Calculated properties

According to HSE06 ΔSCF, an O atom (bonded to 1 H at 0.97 Å, 1 Ga at 1.89 Å and 1 In at 2.22 Å; bonded to the added H; 6.3 Å into the amorphous InGaZnO4 from the interface) at C on O's site with added H (charge +7; 4.5 Å into the amorphous InGaZnO4 from the interface) in a stack of amorphous SiO2 on amorphous InGaZnO4 (remark: atoms' shifts narrowly missed their lab check; one small model of the interface; includes a wider rearrangement of the stack; an unsure alignment; atoms move off their sites) has a defect-induced shift in the O 1s binding energy of the same atom of 2.00 eV.
At the HSE06 ΔSCF level, an O atom (bonded to 1 Si at 1.58 Å and 1 Al at 1.77 Å with an angle of 148°; 3.0 Å from the defect's centre; 0.2 Å into the amorphous Al2O3 from the interface) at a Si dangling bond (backed by two Si and one O) with P in place of the Si (charge -2; 0.5 Å into the Si from the interface) in a stack of Al$_2$O$_3$ layer on the (001) surface of silicon (remark: atoms' shifts narrowly missed their lab check; one small model of the interface; includes a wider rearrangement of the stack; the defect has rebonded away from its first site) shows an O 1s binding energy shift relative to the average inside the defect-free amorphous Al$_2$O$_3$ of -2.46 eV.